Calculated properties

Lu2BiSbO6 (space group R3, no. 146) | DD-r2SCANH | computed bandgap energy: 5.4 eV
magnesium carbonate (MgCO3) (space group P321, no. 150), +2% uniaxial strain along [0001], other dimensions held | PET-MAD-S 1.6 (machine-learned potential) | E_strained − E_unstrained: 1.905 meV atom⁻¹ | longitudinal stress in uniaxial tension (+) or compression (−): 3.196 GPa